Simulation summary

Calculations on an O atom (neighbours Ga at 1.84 Å (which has 3 O), Zn at 2.07 Å (4 O), Zn at 2.12 Å (4 O), In at 2.18 Å (6 O); 2.47 Å from the defect) at an O vacancy (charge +1; the missing O was bonded to 2 In, 1 Ga and 1 Zn; nearest metals Ga at 1.7 Å, Zn at 2.0 Å, In at 2.5 Å, In at 2.9 Å and Ga at 3.2 Å) in low-density non-crystalline InGaZnO4 (mass density 5.53 g/cm³) with r2SCAN meta-GGA (remark: a learned potential made the glass; this form is never the stable one in HSE06) yield a net s spin on the atom (in its PAW sphere) of 0.005 electrons and a net p spin on the atom (in its PAW sphere) of 0.054 electrons.